hexagonal Co2Ni2SiGe [P-6m2] (4 GPa) was studied in PBE, where its atomic volume equals 11.1 A^3/atom.
Within PBE, orthorhombic NiCuAl [Fmmm] is found to have an electronic DOS in a window of about ±0.2 eV centered on the Fermi energy of 0.455 states/eV per atom.
hexagonal GaVC2 [P63mc] was studied in HSE06, where its calculated minimum direct band gap equals 1.333 eV.
Within MACE-MPA-0 (machine-learned potential), hexagonal Pd4InGa [P-6m2] is found to have a wavenumber of the lowest-lying optical phonon at the Brillouin zone centre (negative if imaginary) of -26.87 1/cm.
cubic PbRuO3 [Pm-3m] was studied in PBEsol, where its atomic volume equals 12.1 A^3/atom.
monoclinic In2GaAlS5O [Cm] (ε_[010] = -1.2%, uniaxial) was studied in r2SCAN, where its atomic volume equals 19.2 A^3/atom.
orthorhombic W3MoSe8 [Imm2] (-2% isotropic strain within the (010) plane) was studied in PBE+D3(BJ), where its atomic volume equals 19.2 A^3/atom.
Within SevenNet-l3i5 (machine-learned potential), hexagonal MgTiN2 [P63/mmc] is found to have a C11 of 336.1 GPa, a C12 of 198.8 GPa, a C13 of 21.15 GPa, a C33 of 444.8 GPa and a C44 of -12.13 GPa.